With PBE+D3(BJ)-ATM, we obtain for alpha-cristobalite SiO2 a hole effective mass (harmonic mean over directions) of 2.045 m₀.